DFT results

| Formula | Space group | Method | Remark | Net magnetic moment [μB per atom] |
|---|---|---|---|---|
| trigonal BiNd2O2 | P-3m1, no. 164 | r2SCAN+rVV10 | 4f moments left out | 0.00 |
| Li2WO4 | P2/c | DFT-r2SCAN | - | 0.00 |
| half-Heusler ZnLiP | - | DFT-r2SCAN | - | 0.00 |
| V6GaAs | F4132 | r2SCAN+rVV10 | - | 0.00 |
| trigonal MgSc4B4N3 | P-3m1, no. 164 | DFT-r2SCAN | - | 0.00 |
| ZnIn2Ga2O7 | P63mc | DFT-r2SCAN | - | 0.00 |
| orthorhombic CaTeO4 | Pbcn, no. 60 | DFT-r2SCAN | - | 0.00 |
| tetragonal Co2KGe2 | I4/mmm, no. 139 | DFT-r2SCAN | - | 0.00 |
| trigonal Cd2YBaLi3Sb4 | P3m1, no. 156 | DFT-r2SCAN | - | 0.00 |
| Zn4Ta2O9 | P-3c1 | r2SCANh | - | 0.00 |
| monoclinic SnHf2O6 | P2_1/c, no. 14 | DFT-r2SCAN | - | 0.00 |
| CuNi4O8 | Cm | r2SCAN+U | the magnetic order is undecided | 0.08 |
| tetragonal FeCoN2 | P-4m2, no. 115 | DFT-r2SCAN | - | 0.26 |
| tetragonal ZnNiLuSi2 | I-4m2, no. 119 | DFT-r2SCAN | - | 0.00 |
| trigonal GaSBr | P3m1, no. 156 | HSE06+D3 | - | 0.00 |
| Ga2GeTe | I-42d | HSE06+D3 | - | 0.00 |
| tetragonal ZnHgTe2 | I-42d, no. 122 | r2SCAN+rVV10 | - | 0.00 |
| HfTi2O6 | Pbcn | DFT-r2SCAN | - | 0.00 |
| tetragonal TaTiPbKO6 | P4/mmm, no. 123 | DFT-r2SCAN | - | 0.00 |
| orthorhombic GaIn2Mg3As3Se3 | Pmn2_1, no. 31 | DFT-HSE06 | - | 0.00 |
| tetragonal SnGaInBeAs4 | I-4, no. 82 | DFT-r2SCAN | - | 0.00 |
| hexagonal Si2CN4 | P6_3/m, no. 176 | r2SCAN+rVV10 | - | 0.00 |
| cubic Fe9Te8 | Fm-3m, no. 225 | DFT-r2SCAN | the magnetic order is undecided | 0.00 |
| orthorhombic ZnGeAs2 | Pna2_1, no. 33 | DFT-HSE06 | - | 0.00 |